Computed values

According to DFT (PBE), orthorhombic PtNiGeSi(010) (space group Pmc2_1) (6.0 Å slab) has a vacuum work function of 4.74 eV.